DFT results

crystal, case, functional, remark, result
a-InGaZnO4 cooled at a rate of 3 × 10¹² K/s, "O atom (bonded to 1 In, 1 Ga and 1 Zn at 1.82 to 2.28 Å), defect-free, melt-quenched sample 8", r2SCAN, "such values missed their lab check; a learned potential made the glass; the sign means little, as η is near 1", C_Q(¹⁷O) 3.59 MHz; asymmetry parameter η of the electric field gradient tensor 1
a-InGaZnO (In:Ga:Zn = 1:1:2), "O atom (bonded to 1 Ga and 2 Zn; 3.41 Å from the defect) at an O vacancy holding one H (charge -1; as H on metal; the missing O was bonded to 2 In and 2 Zn; nearest metals Zn at 1.6 Å, In at 1.9 Å, Zn at 2.3 Å, In at 2.8 Å and Zn at 3.5 Å)", HSE06 on r²SCAN geometries, "such values missed their lab check; a learned potential made the glass; metals trap two of the electrons, and in HSE06 such forms are almost never as stable as charge +1; the sign means little, as η is near 1", C_Q(¹⁷O) -4.40 MHz
a-InGaZnO (In:Ga:Zn = 4:2:3), "O atom (bonded to 2 In, 1 Ga and 1 Zn; 2.93 Å from the defect) at an O vacancy holding two H (charge 0; as two H on metals; the missing O was bonded to 3 In; nearest metals In at 1.9 Å, In at 2.2 Å, In at 2.3 Å, Zn at 2.9 Å and Zn at 3.2 Å)", HSE06 on r²SCAN geometries, such values missed their lab check; a learned potential made the glass, C_Q(¹⁷O) 2.62 MHz
a-InGaZnO (In:Ga:Zn = 2:1:1), "O atom (bonded to 4 In; 3.17 Å from the defect) at interstitial H (charge +1; as a hydroxyl; nearest metals Zn at 2.4 Å, Ga at 2.5 Å, In at 2.6 Å, In at 2.7 Å and In at 2.7 Å)", r2SCAN, such values missed their lab check; a learned potential made the glass, C_Q(¹⁷O) -1.52 MHz; asymmetry parameter η of the electric field gradient tensor 0.81
a-InGaZnO (In:Ga:Zn = 5:1:3), "O atom (neighbours Ga at 1.88 Å (which has 5 O), Zn at 1.90 Å (3 O), In at 2.22 Å (6 O), In at 2.51 Å (6 O); 3.14 Å from the defect) at an O vacancy holding one H (charge +1; as H on metal; the missing O was bonded to 1 Ga and 2 Zn; nearest metals Ga at 1.8 Å, Zn at 2.0 Å, Zn at 2.3 Å, Zn at 2.9 Å and Zn at 3.2 Å)", HSE06 on r²SCAN geometries, such values missed their lab check; a learned potential made the glass, C_Q(¹⁷O) 3.15 MHz; asymmetry parameter η of the electric field gradient tensor 0.24
amorphous In-Ga-Zn oxide (In:Ga:Zn = 1:1:4), "O atom (bonded to 2 In, 1 Ga and 1 Zn; 2.78 Å from the defect) at an O vacancy holding one H (charge +1; as H on metal; the missing O was bonded to 1 Ga and 3 Zn; nearest metals Ga at 1.7 Å, Zn at 1.9 Å, Zn at 2.5 Å, Zn at 2.6 Å and Zn at 3.2 Å)", LAK on r²SCAN geometries, such values missed their lab check; a learned potential made the glass; includes a lasting rearrangement of the glass, C_Q(¹⁷O) -1.75 MHz
amorphous oxide of Ga and Zn in the atomic ratio 1:2, "O atom (bonded to 3 Ga at 1.84 to 1.90 Å), defect-free, melt-quenched sample 2", LAK on r²SCAN geometries, such values missed their lab check; a learned potential made the glass, C_Q(¹⁷O) 4.40 MHz